Calculated properties

- Zr2MnIn2S6 (#12): DFT (r2SCAN) (remark: not the ground state) net moment 0.45 μB per atom
- SnTi8GeN4O2 (#44): DFT (r2SCAN) energy of formation -1.77 eV per atom
- Au3In2Bi (Cmcm): hybrid DFT (HSE06) density of states within about 0.4 eV of the Fermi level 0.330 states/eV per atom
- Al5Cu (#123), (101)-oriented surface, 13.6 Å thick layer: DFT-LDA work function 4.06 eV
- Sn3GaPt2Ca2 (#8): PET-MAD-S 1.6 (machine-learned potential) (remark: without LO-TO splitting) top optical phonon 192 cm⁻¹
- ZnSr2Sb2 (#36), (100)-oriented surface, 9.2 Å thick layer: DFT (PBEsol) surface energy 0.76 J/m²
- NpN (#225), (001)-oriented surface, 14.4 Å thick layer: DFT (r2SCAN) (remark: doubtful: it includes the strain energy of another functional's geometry) surface energy 1.16 J/m²
- PbCs2SbH (#11), (010)-oriented surface, 13.9 Å thick layer: DFT-LDA (remark: doubtful: it includes the strain energy of another functional's geometry) surface energy 0.38 J/m²
- Al4RhMg2Ge2 (#12), neutral Al vacancy, 36-atom simulation cell, with respect to the elemental phases: PET-OMat-S (machine-learned potential) defect formation energy 1.28 eV
- ZrP2O6F2 (#164), isolated sheet, N = 2 layers: r2SCAN+D3(BJ)-ATM ionization potential 8.31 eV
- Ba5SrPd4Cd4 (C2/m): DFT (r2SCAN) energy of formation -0.46 eV per atom
- ThCr2Si2-type Fe2HoSi2, (100)-oriented surface, 3.9 Å thick layer: PBEsol+DMFT largest lasting moment of a d shell in the paramagnet 1.106 μB, largest instantaneous moment of a d shell 1.990 μB, mass enhancement of the quasiparticles 2.554
- Ga2S2Te (#109), As replacing S, substitution level 1/12: hybrid DFT (HSE06) (remark: doubtful) net spin moment of the cell 0.000 μB, largest spin moment on one atom 0.000 μB
- Zn4SSe3 (P3m1), (11-20) surface, 7.9 Å film: DFT (r2SCAN) electron affinity 3.40 eV
- Ni6Pt (#166), (11-20)-oriented surface, 5.1 Å thick layer: EAM (force field) surface energy 2.17 J/m²
- WMo3 (#225): WC computed band gap 0.00 eV
- Al3IrLa, (100) thin film, ~9 Å thick, outermost Al replaced by In: rev-vdW-DF2 (remark: doubtful) density of states within about 0.2 eV of the Fermi level 0.708 states/eV per atom
- SrAg6Zn6 (C2/m), neutral Ag interstitial, 26-atom cell, from the pure elements: hybrid DFT (HSE06) (remark: doubtful: it includes the strain energy of another functional's geometry) defect formation energy 2.19 eV
- Ni2Co (#164), (0001)-oriented surface, 18.0 Å thick layer: EAM (force field) surface energy 1.80 J/m²
- ZnCoZr (#189): WC density of states within about 0.4 eV of the Fermi level 0.853 states/eV per atom
- InNbO4 (P2/c), Ag substituting for In, 1 in 4: DFT-LDA (remark: doubtful: the moment doesn't fit the electron count, so bands are partly filled on this k-mesh) net spin moment of the cell 1.818 μB, largest spin moment on one atom 0.629 μB
- TiV2WN2 (Imm2), (100) surface, 7.9 Å film: HSE12 density of states within about 0.2 eV of the Fermi level 0.295 states/eV per atom
- Zn3Hg3CdTe7 (#160), neutral Zn-on-Hg antisite defect (site 2 of 3), 42-atom simulation cell, with respect to the elemental phases: MS1 (remark: doubtful: it includes the strain energy of another functional's geometry) defect formation energy -0.41 eV
- NiIn2 (Fddd), (100) surface, 7.9 Å film: DFT (r2SCAN) computed band gap 0.00 eV
- Al2NiO4 (#141), Ta replacing Al, substitution level 1/8: TM (remark: doubtful: it includes the strain energy of another functional's geometry) substitution energy 1.27 eV
- CsCl-type MnNi, Hf replacing Ni, substitution level 1/16: DFT (PBEsol) density of states within about 0.4 eV of the Fermi level 0.821 states/eV per atom, spin polarisation near the Fermi level -38.36 %, net spin moment of the cell 65.13 μB, largest spin moment on one atom 3.390 μB
- AgHfGe2 (#129): v2-sregTM density of states within about 0.2 eV of the Fermi level 0.403 states/eV per atom
- Pb2MgS3 (#164): DFT (PBEsol) mean electron mass 0.27 electron masses
- Na6OTe2 (#164), (10-10)-oriented surface, 5.9 Å thick layer: MS0 computed band gap 1.24 eV
- L12 SnPt3 (#221), W replacing Sn, substitution level 1/8: r2SCAN+rVV10+SOC density of states within about 0.4 eV of the Fermi level 0.410 states/eV per atom
- Ga3Fe (#136), Li replacing Fe, substitution level 1/8: SevenNet-l3i5 (machine-learned potential) substitution energy 0.90 eV
- Mg4AuCu2Ga (C2/m): HISS volume 16.9 Å³ per atom